Computed values

compound	system	functional	remark	result
adsorbate-free Ru (0001) facet	surface Ru atom (bonded to 9 Ru, and to Cl of the adsorbate; level with the adsorbate-free surface's top heavy atom; one of 6 alike) beside the adsorbed product of the step TiCl3* → TiCl2* + Cl* (earlier: TiCl4 dissociates at its bond to Cl), 0.99 nm⁻² coverage	r2SCAN ΔSCF on r2SCAN+rVV10 geometries	its lab check passed, but had no case like this; the product may have lower forms	EB(Ru 3d5/2) (EF = 0, calibrated to one experimental line) 279.72 eV; Ru 3d5/2 core-level shift with respect to the substrate line -0.27 eV; Ru 3d5/2 BE shift from the substrate line (initial-state part only) -0.21 eV; final-state term of ΔEB(Ru 3d5/2) relative to the substrate peak -0.06 eV
clean (110)-oriented RuAl surface	surface Ru atom (bonded to 6 Al and 4 Ru, and to Xe of the adsorbate; level with the adsorbate-free surface's top heavy atom) beside reacted XeF2 (split into Xe (on Ru), F (on Al) and F (on Al and Ru)), 1.00 nm⁻² coverage	RPBE ΔSCF on r2SCAN+rVV10 geometries	its lab check passed, but had no case like this; its calibration, in a metal, may not carry over; other products may be lower	EB(Ru 3d5/2) (EF = 0, calibrated to one experimental line) 278.62 eV